Calculated properties

Calculations on Nd3Th4N7 (space group R3) with r²SCAN yield a bulk modulus of 167 GPa.

Calculations on Mg4Pt3H4 (space group I4/mmm) with r²SCAN yield a bulk modulus of 97 GPa.